Simulation summary

When the (Y_Zr + Cl_O) complex in monoclinic O2Zr (P2_1/c, #14) (charge -1, spin 1/2, on the O site with 3 Zr at a mean 2.09 Å, about C1 symmetry, nucleus: Zr with 7 O at 2.06 to 2.29 Å, 3.11 Å from the atom with the most spin) is calculated with hybrid DFT (HSE06) (remark: hardly checked against measurements for such a metal; much of the isotropic part may be the PAW potential's error; the isotropic part is numerically unsure by about 3 MHz; the orbital term is left out, and may be large; the isotropic part lacks core polarization), the isotropic hyperfine parameter a for zirconium-91 is 31.8 MHz.